1. tetragonal GdCu2Ge2 (100) in No. 139, 6.0 Å thick film: r2SCAN+SOC work function 4.33 eV
2. rhombohedral InGaAl3Sb5 in No. 160: HISS electron band mass 0.10 mₑ
3. RuCo4Si5 in Cmmm: PBEsol heat of formation -0.54 eV per atom
4. monoclinic Ga3Al5N7As in No. 8, neutral Li at an interstitial site, 32-atom simulation cell: r2SCAN+D4 electronic density of states near the Fermi level (within about 0.4 eV) 0.075 states/eV per atom